crystal; symmetry; system; theory; result
indium titanium vanadium nitride In2Ti4V2N5; P-3m1; neutral In-site vacancy (v_In), under indium-rich conditions; r2SCAN; ΔEf 0.49 eV
Zr4O6(OH)4·H2O; C2/c; -; r2SCAN+rVV10; "EST (hole) 1.25 eV; self-trapped hole (STH) level above Ev 2.98 eV; energy level above the VBM of a hole self-trapped on O 2.98 eV"